Calculated properties

Crystal  Space group  Case  Functional  Remark  Substitution energy [eV]
LaSc2RuO6  R3  N substituting for O (3-fold site), 1 in 24  GGA-PBEsol  -  3.25
Ga3AlP4  Amm2  Ge substituting for P (next to 4 Ga), 1 in 16  vdW-DF-C09  doubtful: it includes the strain energy of another functional's geometry  1.50
Cu3TeS3Cl  R3m  Se replacing Cl (SeCl), 1 in 4  PET-OMAD-S (machine-learned potential)  -  1.25
Ga2PdLi  Fm-3m  Pb replacing Ga (PbGa), 1 in 16  MACE-MPA-0 (machine-learned potential)  -  1.07
SnSi5  I-4m2  In replacing Sn (InSn), 1 in 5  AM05  doubtful: it includes the strain energy of another functional's geometry  0.71
scheelite-type MoPbO4  -  W replacing Mo (WMo), 1 in 4  GGA-PBEsol  -  -0.58
BeGeAs2  R3m  Ga replacing Ge (GaGe), 1 in 7  PET-MAD-S 1.6 (machine-learned potential)  -  -0.63
C11b NbSi2  I4/mmm  Zr replacing Nb (ZrNb), 1 in 9  GGA-PBEsol  -  0.49